## Hf2SnS4Te2 in #156, (0001) in-plane biaxial strain of -2.4%
r²SCAN-L results
D(E) averaged from about 0.2 eV below to about 0.2 eV above EF: 0.268 states/eV per atom

## rock-salt InN in Fm-3m
GGA-PBEsol results
D(E) averaged from about 0.2 eV below to about 0.2 eV above EF: 0.021 states/eV per atom
isotropic shear modulus μ (Hill approximation): 104.8 GPa
Young's modulus (Voigt–Reuss–Hill average): 263.2 GPa
c11: 287.9 GPa
c12: 124.9 GPa
c44: 124.1 GPa